Calculated properties

We ran PBEsol on the band of the antisymmetric deformation of SiH3 bonded to Ge (2 modes per cell) at the reacting site after the step SiH4(g) → SiH3* + H* (at neighbouring atoms of two dimers in one row (bare Ge and bare Ge)) on clean Si(001)-2×1 (2.4 nm² cell) (remark: not checked against measurements; the product may have lower forms; rough, from few k-points) and found that its infrared intensity (per cell, summed over both in-plane directions) is 110 km/mol.